Calculated properties

Formula & Symmetry & Case & Theory & Average electron effective mass [m_e] \\
\hline
Bi2InGaO6 & P-6m2 & at 1.5 GPa & WC & 0.38 \\